Compound & Symmetry & System & Theory & Remark & Result \\
\hline
Bi$_2$Sn$_2$Ni$_3$ & Cm & - & r2SCAN meta-GGA & - & electronic density of states near the Fermi level (within about 0.4 eV) 0.438 states/eV per atom \\
Al$_2$GaTiSb$_2$As$_2$ & P$\bar{4}$m2 & (2,2) superlattice & DFT (PBE) & doubtful & electronic density of states near the Fermi level (within about 0.4 eV) 0.404 states/eV per atom; near-E$_F$ spin polarization 77.86 % \\
Al$_2$VHfSb$_2$ & F222 & - & r2SCAN meta-GGA & - & electronic density of states near the Fermi level (within about 0.4 eV) 0.447 states/eV per atom \\
Ni$_2$SeTe & P$\bar{6}$m2 & - & DFT (PBEsol) & - & electronic density of states near the Fermi level (within about 0.4 eV) 0.700 states/eV per atom \\
TiTa$_2$CN$_2$ & Pm & - & TPSS & - & electronic density of states near the Fermi level (within about 0.4 eV) 0.407 states/eV per atom \\
SnInAgAu & P2/m & (2,2) superlattice & PBE+D3(BJ) & - & electronic density of states near the Fermi level (within about 0.4 eV) 0.352 states/eV per atom \\
CoNiSSe & P3m1 & 1 + 1 superlattice & DFT (PBEsol) & - & electronic density of states near the Fermi level (within about 0.4 eV) 0.809 states/eV per atom \\
Sn$_2$NiCoCu$_4$ & C2/m & (2,2) superlattice & DFT-LDA & - & electronic density of states near the Fermi level (within about 0.4 eV) 0.561 states/eV per atom \\
Hf3Zr3C2N2 & R3 & 2 + 2 superlattice & DFT (PBEsol) & - & electronic density of states near the Fermi level (within about 0.4 eV) 0.576 states/eV per atom \\
MoTiSi$_2$ & P$\bar{6}$m2 & - & DFT (PBE) & - & electronic density of states near the Fermi level (within about 0.4 eV) 0.584 states/eV per atom \\
MoVTi & Imma & - & DFT (PBEsol) & - & electronic density of states near the Fermi level (within about 0.4 eV) 0.987 states/eV per atom \\
Ti2Ga & P63/mmc & - & DFT (PBEsol) & - & electronic density of states near the Fermi level (within about 0.4 eV) 1.056 states/eV per atom \\